Computed values

clean InP(110) slab, surface In atom (bonded to 3 P, and to N of the adsorbate; 0.3 Å below the adsorbate-free surface's top heavy atom) beside intact adsorbed HfCp(NMe2)3, surface coverage 0.68 nm⁻²
functional: r2SCAN+rVV10
d_min(In–P): 2.53 Å
d_max(In–P): 2.60 Å
In–N bond length to the adsorbate: 2.30 Å